Calculated properties

Formula	Space group	Functional	DOS within ~0.2 eV of E<sub>F</sub> [states/eV per atom]	Average Fermi velocity [10⁵ m/s]
ordered CoGa<sub>0.5</sub>Al<sub>0.5</sub>	Fm-3m	HISS	0.216	3.982